DFT results

MoSe3TeW, ultrathin sheet, uniaxial ΔL/L_0 = +1.5% along the in-plane direction orthogonal to a shortest lattice vector by DFT-r2SCAN (remark: doubtful) => VBM depth below vacuum 5.51 eV
TiTaAl6 (C2/m) by DFT-PBE => near-Fermi-level density of states (DOS, window half-width ≈ 0.2 eV) 0.319 states/eV per atom
FeNbO6Pb2 (P4/mmm), (100) in-plane biaxial strain of -1.5% by DFT-PBEsol => atomic volume 12.1 Å^3/atom
SnSrHf2O6 (Pmm2) by MACE-MPA-0 (machine-learned potential) => atomic volume 14.5 Å^3/atom
AlGa3N4 (Cm), +3% [001] uniaxial strain by SevenNet-0 (machine-learned potential) => atomic volume 11.6 Å^3/atom
tantalum(V) oxide (Pmm2), (001) in-plane biaxial strain of -2% by DFT-r2SCAN => direction-averaged hole mass m_h (harmonic mean) 1.884 m0, strain energy 12.72 meV atom⁻¹, average in-plane stress (tensile positive) -7.932 GPa
chalcopyrite copper aluminium disulphide (I-42d), +1.5% [100] uniaxial strain by MACE-MPA-0 (machine-learned potential) => strain energy 0.691 meV atom⁻¹, uniaxial stress (+ tensile, − compressive) 0.794 GPa
In3GaO6 (R3) by DFT (LDA) => calculated direct band gap 1.406 eV
Al3AsPSb (Cm), (001) in-plane biaxial strain of +4.5% by DFT-PBEsol => atomic volume 25.2 Å^3/atom
rock-salt rubidium hydride (Fm-3m) by DFT-PBEsol => average high-frequency dielectric constant 2.957, mean long-wavelength refractive index 1.720, birefringence n_∥ − n_⊥ relative to the optic axis 0.000
HfSSe (P2/m), +2.25% equibiaxial strain in (100), other strain components zero by PBE+D3(BJ) => average nearest-neighbor distance ⟨d_NN⟩ 2.602 Å, d_min(S–first shell) 2.561 Å, maximum first-shell bond length around sulfur 2.568 Å
BrNTa (P-3m1) by DFT-PBE (remark: doubtful: it includes the strain energy of another functional's geometry) => ΔE_f -0.62 eV atom⁻¹
Ag5BiS4 (Cmc21) by HSEsol => calculated VBM–CBM gap 1.05 eV
PPbSY (P4/mmm), +2.4% equibiaxial strain in (001), other strain components zero by DFT-PBE => average nearest-neighbor distance ⟨d_NN⟩ 2.917 Å, d_min(S–first shell) 2.917 Å, maximum first-shell bond length around sulfur 2.973 Å
zirconium titanate (Pc) by CHGNet 0.3.0 (machine-learned potential) => atomic volume 11.4 Å^3/atom
PbSZr (P4/nmm) by DFT-PBEsol => atomic volume 21.4 Å^3/atom
CRu4 (Pm-3m) by DFT (LDA) (remark: doubtful: it includes the strain energy of another functional's geometry) => ΔE_f 0.45 eV atom⁻¹
NiAs-type CrTe (P63/mmc), spins ferromagnetic by DFT-PBEsol => magnetic moment 1.80 μB per atom [experiment: CrTe (P63/mmc): saturation moment per atom 1.2 μB (extrapolated to 0 K)]
silicon(IV) oxide (I4/mmm), at a pressure of 3 GPa by PBE+D3 (remark: doubtful) => direction-averaged hole mass m_h (harmonic mean) 1.995 m0
ruthenium tetraboride (Pnnm) by DFT-PBEsol => near-Fermi-level density of states (DOS, window half-width ≈ 0.2 eV) 0.244 states/eV per atom
SnGeSb8S14 (P2/m) by rev-vdW-DF2 => ΔE_f -0.37 eV atom⁻¹
α-tungsten monocarbide, (0001) in-plane biaxial strain of -0.5% by DFT-PBE => out-of-plane strain ε_⊥ for the (0001) orientation 0.183 %
BrMn2P (P-6m2), keeping the Cu2PBr lattice by rev-vdW-DF2 => near-Fermi-level density of states (DOS, window half-width ≈ 0.4 eV) 0.775 states/eV per atom, spin polarization near the Fermi level -49.72 %, largest local spin magnetic moment μ_spin 3.981 Bohr magnetons
As2BaGa2 (P21/c), (001) in-plane biaxial strain of -1.2% by PBE+D3(BJ) => calculated VBM–CBM gap 1.08 eV
CoCuNi2 (P2/m), (010) in-plane biaxial strain of -1.2% by DFT-PBEsol => atomic volume 10.4 Å^3/atom
Fe3Mn (P2/m) by DFT-PBEsol => near-Fermi-level density of states (DOS, window half-width ≈ 0.2 eV) 1.076 states/eV per atom, average band velocity magnitude at E_F 2.534 10⁵ m/s, spin polarization near the Fermi level 47.07 %, largest local spin magnetic moment μ_spin 2.195 Bohr magnetons
Al5GaN6 (Amm2) by PET-MAD-S 1.6 (machine-learned potential) => Hill-averaged shear modulus G_H 121.0 GPa, isotropic Young's modulus in the Voigt–Reuss–Hill (VRH) scheme 303.2 GPa, ν_H 0.253, longitudinal sound speed in the polycrystalline material 9.571 km s⁻¹, polycrystalline transverse sound velocity 5.500 km s⁻¹, elastic Debye temperature θ_D 844.4 K
CoIrW (Imma) by DFT-PBEsol => atomic volume 13.4 Å^3/atom
SnGeSi4 (P3m1), -0.75% uniaxial strain along [1-100] by DFT (LDA) (remark: doubtful: the gap is so narrow that the bands may be crossed or inverted) => calculated direct band gap 0.442 eV
GeSiC (Imm2), +2% biaxial strain in the (001) plane, other dimensions held by GFN1-xTB (tight binding) => strain energy 10.26 meV atom⁻¹, average in-plane stress (tensile positive) 5.183 GPa
Fe2PtNi (R3m) by EAM (force field) => elastic constant C44 42.04 GPa, ν_H 0.368, longitudinal sound speed in the polycrystalline material 4.089 km s⁻¹, polycrystalline transverse sound velocity 1.869 km s⁻¹, elastic Debye temperature θ_D 273.3 K
S2Se2TaW (P3m1), +3% equibiaxial strain in (0001), other strain components zero by PBE+D3(BJ) => average nearest-neighbor distance ⟨d_NN⟩ 2.503 Å, d_min(S–first shell) 2.450 Å, maximum first-shell bond length around sulfur 2.474 Å